Computed values

r²SCAN+D3(BJ) predicts that a Ge dopant on an Al site (Ge_Al) in Al2 Te5 (C2/m) (1 in 10) has a total spin moment per cell of 1 μB and a largest atomic spin magnetic moment of 0.152 μB.

LDA predicts that a neutral B vacancy in TaMnB4 (P6/mmm) (48-atom cell) (remark: doubtful) has a total spin moment per cell of 0.380 μB.

r²SCAN predicts that a Cl dopant on a S site (Cl_S) (site 1 of 3) in Ba2 S4 Te1 (P21/m) (1 in 16) has a total spin moment per cell of 1 μB and a largest atomic spin magnetic moment of 0.079 μB.

LDA+U predicts that a neutral Tl vacancy (site 2 of 2) in Tl2O (R-3m) (24-atom cell) (remark: doubtful: the moment doesn't fit the electron count, so bands are partly filled on this k-mesh) has a total spin moment per cell of 0.856 μB and a largest atomic spin magnetic moment of 0.209 μB.